Computed values

Compound & Case & Method & Remark & BE(Hf 4f7/2) relative to E$_{vac}$ of the surface prior to adsorption (single-line experimental calibration) [eV] \\
\hline
fluorinated monoclinic HfO2(-111), with 18.3 F per nm² & surface Hf atom (bonded to 5 F and 2 O, and to O of the adsorbate; 1.0 Å below the adsorbate-free surface's top heavy atom) beside intact adsorbed SiMe3(OMe), coverage 0.76 per nm² & r²SCAN ΔSCF on r²SCAN+rVV10 geometries & its lab check passed, but had no case like this; the surface is metastable, as it has a lower form; its calibration, in a metal, may not carry over; a bond of the surface opens; less sure, as electrons probably drifted into a level that the hole pulls down; less sure for a transition metal in a compound & 25.83 \\